compound	theory	remark	result
P-4m2 HgCdTe2(100) [zincblende (110)] on Fm-3m ThO2(110)	r²SCAN+rVV10	-	work of separation 0.421 J/m²; shortest distance across 2.15 Å; interface dipole 1.25 eV
YPt2(110) [Fd-3m]/Mg3Nb6O11(11-20) [P-3m1] junction	r²SCAN+rVV10	this method failed a lab check: work of separation	work of separation 2.77 J/m²
KI(100) [Fm-3m]/ZnO(10-10) [P6_3mc] junction	r²SCAN+rVV10	-	work of separation 0.808 J/m²; shortest distance across 2.56 Å; interface dipole -1.37 eV
Pm-3m SrTl(111) on P-3m1 Ge2As2Te5(0001)	r²SCAN+rVV10	this method failed a lab check: work of separation	work of separation 1.48 J/m²
Cu6Sn5(110) [C2/c]/Ru4Si3(001) [Pnma] junction	r²SCAN+rVV10	-	work of separation 3.07 J/m²; shortest distance across 2.40 Å; contact potential -0.235 eV
Ag(111) [Fm-3m]/TeO2(101) [P4_12_12] junction	r²SCAN+rVV10	this method failed a lab check: work of separation	work of separation 0.608 J/m²
Sr(0001) [P6_3/mmc]/GaP(110) [F-43m] junction	r²SCAN+rVV10	this method failed a lab check: work of separation	work of separation 1.52 J/m²
CsS(011) [Immm]/WSe2(0001) [P6_3/mmc] junction	r²SCAN+rVV10	-	work of separation 0.242 J/m²; shortest distance across 3.60 Å; interface dipole -1.03 eV
LaS(100) [Fm-3m]/NbN(10-10) [P-6m2] junction	r²SCAN+rVV10	-	work of separation 2.05 J/m²; shortest distance across 2.72 Å; contact potential -3.46 eV
Fm-3m Al(100) on Fm-3m HfC(100)	r²SCAN+rVV10	-	work of separation 2.17 J/m²; shortest distance across 2.01 Å; contact potential 0.218 eV
Im-3m Ta(111) on Cmm2 V2MoO8(010)	r²SCAN+rVV10	this method failed a lab check: work of separation	work of separation 4.14 J/m²
AlN(11-20) [P6_3mc]/MgSiN2(010) [Pna2_1] junction	r²SCAN+rVV10	-	work of separation 4.89 J/m²; shortest distance across 1.78 Å; interface dipole 0.424 eV
R-3m CuInO2(01-12) on P-3m1 MgBe2N2(0001), fit 2	r²SCAN+rVV10	-	work of separation 0.838 J/m²; shortest distance across 1.69 Å; interface dipole 0.318 eV
Sn(100) [I4_1/amd]/RuAl(110) [Pm-3m] junction	r²SCAN+rVV10	-	work of separation 2.71 J/m²; shortest distance across 2.67 Å; contact potential -0.701 eV
PrHg(111) [Pm-3m]/Ru(10-11) [P6_3/mmc] junction, lattice match 2	r²SCAN+rVV10	-	work of separation 3.26 J/m²; shortest distance across 2.55 Å; contact potential -2.38 eV
C2/m Al2O3(100) on Cmce Bi2TeO6(110)	r²SCAN+rVV10	-	work of separation 1.00 J/m²; shortest distance across 1.87 Å; interface dipole 0.347 eV